Calculated properties

| Formula | Symmetry | Theory | abs(d33) [pC/N] |
|---|---|---|---|
| Ca4Al6O13 | I-43m | r2SCAN, for one domain at 0 K | 0.0 |
| Ni5ZrO4(BO3)2 | Pmc21 | r2SCAN+U, for one domain at 0 K | 1.7 |
| MoV3O6 | R3 | r2SCAN+U, for one domain at 0 K | 1.2 |
| ZrLi2TeO6 | R3 | r2SCAN, for one domain at 0 K | 0.8 |
| La4Ba3O9 | R3 | r2SCAN, for one domain at 0 K | 8.0 |
| distorted infinite-layer FeCaO2 | - | r2SCAN, for one domain at 0 K | 0.0 |
| FeLaCaSbO6 | P1 | r2SCAN+U, for one domain at 0 K | 0.5 |
| ordered Mg0.125Zn0.875O | P3m1 | r2SCAN+rVV10, for one domain at 0 K | 13.4 |
| Al5Sb3Te3 | Pmm2 | r2SCAN, for one domain at 0 K | 0.1 |
| Ag2MnSnS4 | I-4 | r2SCAN, for one domain at 0 K | 0.0 |
| BeO | F-43m | r2SCAN, for one domain at 0 K | 0.0 |
| zinc-blende BeTe | - | r2SCAN+rVV10, for one domain at 0 K | 0.0 |
| Mg3Ge9B36C | R3m | r2SCAN, for one domain at 0 K | 6.4 |
| AlLa3O6 | Cmc2_1 | r2SCAN+rVV10, for one domain at 0 K | 0.6 |
| Bi24O41P2 | P222 | r2SCAN, for one domain at 0 K | 0.0 |
| MoMg3O6 | R3 | r2SCAN+rVV10, for one domain at 0 K | 2.6 |
| MgGeAs2 | I-42d | r2SCAN+rVV10, for one domain at 0 K | 0.0 |
| ZnBi2B2O7 | Pba2 | r2SCAN, for one domain at 0 K | 0.4 |
| Sc2GeO5 | Amm2 | r2SCAN, for one domain at 0 K | 0.8 |
| KBaCoF6 | F-43m | r2SCAN+U, for one domain at 0 K | 0.0 |
| ZrMnO3 | R3c | r2SCAN, for one domain at 0 K | 1.9 |
| ordered Cd0.2Zn0.8O | Cmc2_1 | r2SCAN, for one domain at 0 K | 17.6 |
| MnCd2Te3 | P3m1 | r2SCAN+rVV10, for one domain at 0 K | 3.1 |
| AlZn2CuTe4 | I-42m | r2SCAN, for one domain at 0 K | 0.0 |
| WZrLi2O6 | R3 | r2SCAN, for one domain at 0 K | 5.0 |
| MnMg4Te5 | I-4 | r2SCAN+rVV10, for one domain at 0 K | 0.0 |
| ordered Mg0.4Cd0.6Se | I-4m2 | r2SCAN, for one domain at 0 K | 0.0 |
| BaSi4O9 | P-6c2 | r2SCAN, for one domain at 0 K | 0.0 |
| wurtzite-derived MgGeN2 | - | PBEsol, for one domain at 0 K | 6.9 |
| GaMg2SbO6 | R3 | r2SCAN, for one domain at 0 K | 0.0 |
| Cu2MnSiS4 | I-4 | r2SCAN, for one domain at 0 K | 0.0 |
| AlCo2Ba2F11 | P3_2 | r2SCAN+U, for one domain at 0 K | 21.8 |